Calculated properties

ZrNbW4 (F-43m), Hf substituting for W, 1 in 16 / PBEsol / substitutional energy: 0.28 eV
α-As2Te3 (C2/m), Al substituting for As (3-fold site), 1 in 12 / HSE06+D3(BJ) / substitutional energy: -0.72 eV